First-principles data

r2SCAN gives trigonal ReFePt (P3m1) (remark: not the ground state; doubtful) an E_form of 0.1 eV/atom.
PBEsol gives trigonal NaFeO6I (P312) an E_form of -1.0 eV/atom.
HSE06 gives monoclinic Mg2SiGe2 (Cm) a theoretical band gap Eg of 0.0 eV.
r2SCAN predicts that Zn2La2CuAgP4 (Cm) has a mass density of 5.798 g cm⁻³, a ⟨dNN⟩ of 2.548 angstrom, a lattice parameter a of 15.40 angstrom, a lattice constant b of 4.125 angstrom, a c of 7.156 angstrom and a lattice parameter β (conventional cell) of 117.5 deg.
r2SCAN gives tetragonal ScGaAl2N4 (P-42m) (under biaxial strain of +1.5% in the (001) plane, other dimensions fixed) a theoretical minimum direct band gap of 3.653 eV.
r2SCAN predicts that monoclinic In2Ga2SbAs3 (C2) has a mass density of 5.508 g cm⁻³, a ⟨dNN⟩ of 2.533 angstrom, a lattice parameter a of 13.32 angstrom, a lattice constant b of 6.014 angstrom, a c of 6.018 angstrom and a lattice parameter β (conventional cell) of 116.5 deg.
HSE06 predicts that LaCeIr2Ga6 (Amm2) (remark: doubtful: it includes the strain energy of another functional's geometry) has an E_form of -0.7 eV/atom.
PBEsol gives Fe4Ga3 (I4/mmm) a net magnetic moment μ of 1.2 μB/atom.
PBEsol gives cubic Co7Ge (Fm-3m) a cell volume per atom of 11 Å^3/atom.
HSE06 predicts that tetragonal Ti2Ta5Hf (I4/mmm) (remark: without LO-TO splitting) has a maximum zone-center phonon frequency (no LO-TO splitting) of 202 cm^-1.
PBEsol gives AlSiP (P3m1) (-1.5% uniaxial strain along [0001]) a theoretical band gap Eg of 0.9 eV.
MACE-MPA-0 (machine-learned potential) predicts that monoclinic In2CuGa3O6 (C2/m) has a modulus of rigidity (Hill average) of 56.64 GPa, a Young's modulus (Voigt–Reuss–Hill average) of 148.9 GPa, a Γ-point frequency of the computational cell's topmost phonon branch of 591.6 cm^-1, an E_mix (ref. CuGaO2 and InGaO2, both R-3m) of 36.20 meV atom⁻¹, a Voigt-Reuss-Hill Poisson ratio ν_VRH of 0.315 and an aggregate compressional wave velocity VP of 5.667 km s⁻¹.
PET-MAD-S 1.6 (machine-learned potential) gives tetragonal ordered CdSe0.8Te0.2 (I4/mmm) a C44 of 27.09 GPa, a Voigt-Reuss-Hill Poisson ratio ν_VRH of 0.288, an aggregate compressional wave velocity VP of 3.770 km s⁻¹, an isotropic aggregate VS of 2.056 km s⁻¹ and a Debye temperature derived from elastic moduli of 236.4 K.
HSE06 predicts that orthorhombic Sc4Sb3Se (Pmm2) has a theoretical band gap Eg of 0.0 eV.
r2SCAN predicts that BaV2PdO8 (P-3) (+2% biaxial strain in the (11-20) plane) has a theoretical minimum direct band gap of 2.175 eV.
PET-OMAD-S (machine-learned potential) predicts that Mg3ZnSeTe3 (Cm) (+1.5% biaxial strain in the (100) plane) has a cell volume per atom of 31 Å^3/atom.